1. V2Al3 in C2/m, neutral Al vacancy (14-fold site), 30-atom cell, V-rich: DFT-r2SCAN formation energy 2.4 eV